Simulation summary

Task: estimate the ωB97X-D3(BJ) result for the reactant complex of the gas-phase oxidative addition Ru(C6H6) + HI → RuH(C6H6)I (triplet).
Answer: iodine–hydrogen distance for the bond that the reaction cleaves 1.62 Å, MBO of the I–H bond that breaks in the reaction 0.93, Ru-I bond distance (bond that forms during the reaction) 2.62 Å, Ru-I Mayer bond order (bond formed by the reaction) 0.58, Ru-H bond distance (bond that forms during the reaction) 3.51 Å and Ru-H Mayer bond order (bond formed by the reaction) 0.03

Q: What does ωB97X-D3(BJ) give for the encounter complex of Ru(CO)₃ and HI en route to the oxidative-addition product RuHI(CO)₃ in the gas phase (multiplicity: singlet)?
A: The iodine–hydrogen distance for the bond that the reaction cleaves is 1.62 Å, the MBO of the I–H bond that breaks in the reaction is 0.95, the Ru-I bond distance (bond that forms during the reaction) is 2.64 Å, the Ru-I Mayer bond order (bond formed by the reaction) is 0.48, the Ru-H bond distance (bond that forms during the reaction) is 3.43 Å and the Ru-H Mayer bond order (bond formed by the reaction) is 0.00.

Task: estimate the ωB97X-D3(BJ) result for the reactant complex of the gas-phase oxidative addition RhCp(CO) + HI → RhHCpI(CO) (multiplicity: singlet).
Answer: iodine–hydrogen distance for the bond that the reaction cleaves 1.62 Å, MBO of the I–H bond that breaks in the reaction 0.94, Rh-I bond distance (bond that forms during the reaction) 2.57 Å, Rh-I Mayer bond order (bond formed by the reaction) 0.63, Rh-H bond distance (bond that forms during the reaction) 3.37 Å and Rh-H Mayer bond order (bond formed by the reaction) 0.02

Q: What does ωB97X-D3(BJ) give for the gas-phase oxidative addition RhCp + HI → RhHCpI?
A: The separation in the product of the iodine and hydrogen atoms whose bond was cleaved is 2.84 Å, the residual I···H Mayer bond order in the product after cleavage of that bond is 0.04, the distance between the newly bonded Rh and I atoms in the product is 2.53 Å, the Mayer bond order (MBO) of the newly formed Rh–I bond in the product is 0.99, the distance between the newly bonded Rh and H atoms in the product is 1.55 Å and the Mayer bond order (MBO) of the newly formed Rh–H bond in the product is 0.89.

Task: estimate the ωB97X-D3(BJ) result for the encounter complex of RhCl(CO) and HI en route to the oxidative-addition product RhHClI(CO) in the gas phase (2S+1 = 3).
Answer: iodine–hydrogen distance for the bond that the reaction cleaves 1.61 Å, MBO of the I–H bond that breaks in the reaction 0.94, Rh-I bond distance (bond that forms during the reaction) 2.79 Å, Rh-I Mayer bond order (bond formed by the reaction) 0.44, Rh-H bond distance (bond that forms during the reaction) 3.11 Å and Rh-H Mayer bond order (bond formed by the reaction) 0.00

Task: estimate the ωB97X-D3(BJ) result for the gas-phase oxidative addition Pt(CH3)2(cod) + HI → PtH(CH3)2(cod)I (cod: 1,5-cyclooctadiene) (remark: a species has a lower, rearranged form; the path may end in a higher isomer of the product).
Answer: separation in the product of the iodine and hydrogen atoms whose bond was cleaved 4.25 Å, residual I···H Mayer bond order in the product after cleavage of that bond 0.12, distance between the newly bonded Pt and I atoms in the product 2.72 Å, Mayer bond order (MBO) of the newly formed Pt–I bond in the product 0.70, distance between the newly bonded Pt and H atoms in the product 1.56 Å and Mayer bond order (MBO) of the newly formed Pt–H bond in the product 0.77

Q: What does ωB97X-D3(BJ) give for the TS for gas-phase activation of HI by Co(CO)₃ via oxidative addition to form CoHI(CO)₃ (on the doublet surface)?
A: The d(I–H) of the breaking bond is 1.62 Å, the Mayer bond order for the I-H bond being cleaved is 0.91, the Co···I separation in the nascent bond is 2.91 Å, the MBO of the forming Co–I bond is 0.27, the Co···H separation in the nascent bond is 2.36 Å and the MBO of the forming Co–H bond is 0.06.

Q: What does ωB97X-D3(BJ) give for the gas-phase oxidative addition CoCp(CO) + HI → CoHCpI(CO)?
A: The separation in the product of the iodine and hydrogen atoms whose bond was cleaved is 2.77 Å, the residual I···H Mayer bond order in the product after cleavage of that bond is 0.03, the distance between the newly bonded Co and I atoms in the product is 2.49 Å, the Mayer bond order (MBO) of the newly formed Co–I bond in the product is 0.95, the distance between the newly bonded Co and H atoms in the product is 1.44 Å and the Mayer bond order (MBO) of the newly formed Co–H bond in the product is 0.81.

Q: What does ωB97X-D3(BJ) give for the TS for gas-phase activation of HI by Ni(CO)₃ via oxidative addition to form NiHI(CO)₃ (step 2 of 2 along the singlet reaction coordinate)?
A: The iodine–hydrogen distance for the bond that the reaction cleaves is 3.40 Å, the MBO of the I–H bond that breaks in the reaction is 0.00, the Ni-I bond distance (bond that forms during the reaction) is 2.59 Å, the Ni-I Mayer bond order (bond formed by the reaction) is 0.68, the Ni-H bond distance (bond that forms during the reaction) is 1.45 Å and the Ni-H Mayer bond order (bond formed by the reaction) is 0.76.

Task: estimate the ωB97X-D3(BJ) result for the transition state of the gas-phase oxidative addition Ir(MeCp) + HI → IrH(MeCp)I (on the triplet surface).
Answer: d(I–H) of the breaking bond 1.64 Å, Mayer bond order for the I-H bond being cleaved 0.88, Ir···I separation in the nascent bond 2.58 Å, MBO of the forming Ir–I bond 0.64, Ir···H separation in the nascent bond 2.54 Å and MBO of the forming Ir–H bond 0.09

Task: estimate the ωB97X-D3(BJ) result for Ru(CO)₃ + HI → RuHI(CO)₃ (gas phase, oxidative addition).
Answer: separation in the product of the iodine and hydrogen atoms whose bond was cleaved 3.34 Å, residual I···H Mayer bond order in the product after cleavage of that bond 0.00, distance between the newly bonded Ru and I atoms in the product 2.62 Å, Mayer bond order (MBO) of the newly formed Ru–I bond in the product 0.85, distance between the newly bonded Ru and H atoms in the product 1.54 Å and Mayer bond order (MBO) of the newly formed Ru–H bond in the product 0.91

Q: What does ωB97X-D3(BJ) give for the reactant complex of the gas-phase oxidative addition Ru(CH3)Cp(CO) + HI → RuH(CH3)CpI(CO) (multiplicity: singlet)?
A: The iodine–hydrogen distance for the bond that the reaction cleaves is 1.62 Å, the MBO of the I–H bond that breaks in the reaction is 0.93, the Ru-I bond distance (bond that forms during the reaction) is 2.60 Å, the Ru-I Mayer bond order (bond formed by the reaction) is 0.66, the Ru-H bond distance (bond that forms during the reaction) is 3.37 Å and the Ru-H Mayer bond order (bond formed by the reaction) is 0.03.

Task: estimate the ωB97X-D3(BJ) result for Pt(CH₂CHCH₂)₂ + HI → PtH(CH₂CHCH₂)₂I (gas phase, oxidative addition) (remark: a species has a lower, rearranged form).
Answer: separation in the product of the iodine and hydrogen atoms whose bond was cleaved 2.92 Å, residual I···H Mayer bond order in the product after cleavage of that bond 0.04, distance between the newly bonded Pt and I atoms in the product 2.63 Å, Mayer bond order (MBO) of the newly formed Pt–I bond in the product 0.74, distance between the newly bonded Pt and H atoms in the product 1.56 Å and Mayer bond order (MBO) of the newly formed Pt–H bond in the product 0.81

Task: estimate the ωB97X-D3(BJ) result for Pt(CH₃)₂ + HI → PtH(CH₃)₂I (gas phase, oxidative addition).
Answer: separation in the product of the iodine and hydrogen atoms whose bond was cleaved 3.87 Å, residual I···H Mayer bond order in the product after cleavage of that bond 0.07, distance between the newly bonded Pt and I atoms in the product 2.58 Å, Mayer bond order (MBO) of the newly formed Pt–I bond in the product 0.84, distance between the newly bonded Pt and H atoms in the product 1.52 Å and Mayer bond order (MBO) of the newly formed Pt–H bond in the product 0.83

Q: What does ωB97X-D3(BJ) give for the reactant complex of the gas-phase oxidative addition Rh(MeCp) + HI → RhH(MeCp)I (2S+1 = 3)?
A: The iodine–hydrogen distance for the bond that the reaction cleaves is 1.62 Å, the MBO of the I–H bond that breaks in the reaction is 0.94, the Rh-I bond distance (bond that forms during the reaction) is 2.59 Å, the Rh-I Mayer bond order (bond formed by the reaction) is 0.57, the Rh-H bond distance (bond that forms during the reaction) is 3.47 Å and the Rh-H Mayer bond order (bond formed by the reaction) is 0.02.